Simulation summary

hexagonal 2H-MoSe2 (P63/mmc) with Se sites 1.56% occupied by P (5.0×10²⁰ dopants/cm³), layered bulk, neutral dopants in a periodic supercell, undoped r2SCAN+rVV10 lattice parameters, without SOC by r2SCAN on r2SCAN+rVV10 geometries (remark: the same calculation in HSE06 missed its lab check) -> Drude optical mass parallel to c for the rigid valence bands of the undoped host with the same number of holes 1.41 m_e, rigid-band in-plane (⊥ c) optical effective mass of the undoped host at the same hole density 0.870 m_e
ZnO (P63mc) with In on 2.78% of the Zn sites (1.2×10²¹ cm⁻³), periodic array of neutral dopants, at the undoped r2SCAN lattice, no spin-orbit coupling by LAK on r2SCAN geometries (remark: the same calculation in HSE06 missed its lab check) -> optical effective mass along the c axis (undoped host, rigid bands, same electron concentration) 0.458 m_e, optical effective mass normal to c of the undoped host at the same electron density in the rigid-band approximation 0.475 m_e
InGaZnO4 (R3m) with Si on 11.1% of the In sites (1.4×10²¹ cm⁻³), crystal with Ga and Zn in separate layers, periodic array of neutral dopants, at the undoped r2SCAN lattice, no spin-orbit coupling by r²SCAN (remark: the same calculation in HSE06 missed its lab check) -> optical effective mass along the c axis (undoped host, rigid bands, same electron concentration) 0.519 m_e, optical effective mass normal to c of the undoped host at the same electron density in the rigid-band approximation 0.444 m_e
hexagonal 2H-MoSe2 (P63/mmc) with Mo sites 2% occupied by Nb (3.2×10²⁰ dopants/cm³), layered bulk, neutral dopants in a periodic supercell, undoped r2SCAN+rVV10 lattice parameters, without SOC by LAK on r2SCAN+rVV10 geometries (remark: the same calculation in HSE06 missed its lab check) -> Drude optical mass parallel to c for the rigid valence bands of the undoped host with the same number of holes 1.14 m_e, rigid-band in-plane (⊥ c) optical effective mass of the undoped host at the same hole density 0.869 m_e